{"compound": "the reaction Mo(NH)Cl3* → MoNCl3* + H* on Mo/N-terminated β-Mo2N(001)", "method": "harmonic transition-state theory on rev-vdW-DF2", "remark": "this method missed its lab check on barriers; the program warned about an electronic state", "log10 of the forward rate constant in s⁻¹ at 200 °C": 3.3, "log10 of the forward rate constant in s⁻¹ at 300 °C": 5.1, "log10 of the forward rate constant in s⁻¹ at 400 °C": 6.3}
{"compound": "reaction MoCp(CO)2(NO)* → MoCp(CO)(NO)* + CO* on Mo(110) precovered with 11.4 O per nm²", "system": "supercell area of 1.75 nm²", "method": "harmonic transition-state theory on r2SCAN+rVV10//rev-vdW-DF2", "remark": "the same calculation in rev-vdW-DF2 missed its lab check on clean surfaces' barriers; the layer rearranges into a higher form than its reference, and a lower one may exist; the layer has a lower arrangement that the search missed; the barrier may be too high, as the path starts above the reactants' lowest state", "log10 of the forward rate constant in s⁻¹ at 200 °C": 0.2, "log10 of the forward rate constant in s⁻¹ at 300 °C": 2.3, "log10 of the forward rate constant in s⁻¹ at 400 °C": 3.7, "log10 of the reverse rate constant in s⁻¹ at 300 °C, per site at unit coverages": -5.0}